Simulation summary

Ga7FeSe8 (No. 8), distant dopant pair by optB88-vdW (remark: doubtful: it includes the strain energy of another functional's geometry) => energy change ΔE on forming the pair from isolated defects -0.243 eV
Cu4Al3 (No. 166), (11-20) surface, 5.4 Å thick film by GGA-PBEsol => D(E) averaged from about 0.2 eV below to about 0.2 eV above EF 0.431 states/eV per atom
MoSSe, free-standing 2D crystal by GGA-PBEsol => calculated widest band gap in the vicinity of the Fermi level 1.595 eV, calculated occupied-unoccupied gap 1.595 eV
ordered In0.5Sc0.5N (No. 156) by AM05 => calculated energy gap 1.6 eV
NaLiNb2O6 (R3), Pb substituting for Li, 1 in 4 by GGA-PBE (remark: doubtful: it includes the strain energy of another functional's geometry) => energy of substitution 3.1 eV
Pt2Te3 (No. 12) by SCAN => D(E) averaged from about 0.4 eV below to about 0.4 eV above EF 0.279 states/eV per atom
ordered ZnSe0.75S0.25 (No. 215) by MS2 => calculated energy gap 1.7 eV
ordered Hf0.5Ti0.5NCl (No. 25), neutral V_N center (site 1 of 2), 24-atom cell, chemical potentials of the pure elements by PBE+D3(BJ) => formation energy E_f 2.9 eV
LaYTaNbO8 (No. 5) by MACE-MPA-0 (machine-learned potential) => incompressibility 130 GPa
AuCuIn8 (No. 21), (010) surface, 18.3 Å thick film by AM05 (remark: doubtful) => D(E) averaged from about 0.2 eV below to about 0.2 eV above EF 0.400 states/eV per atom
Ge-I, (111) surface, H-terminated 19.7 Å slab by PBE+D3 => EA 4.1 eV
ordered Sc0.5Al0.5N (No. 156), (11-20) surface, 5.0 Å thick film by WC => EA 2.3 eV
rokühnite (H4FeO2Cl2), neutral V_Cl center, 36 atoms/cell by PBEsol+U => total spin moment per cell 15 μ_B, largest local spin magnetic moment μ_spin 3.780 μ_B
Mn3Ir (No. 194), (10-10) surface, 13.4 Å thick film by GGA-PBE (remark: doubtful) => D(E) averaged from about 0.2 eV below to about 0.2 eV above EF 1.019 states/eV per atom
BiSb3STe5 (No. 8) by PBE+D3(BJ) => volume 31 Å^3/atom
TiIrO4 (No. 65), neutral V_Ti center, 24 atoms/cell by GGA-PBEsol => D(E) averaged from about 0.4 eV below to about 0.4 eV above EF 0.551 states/eV per atom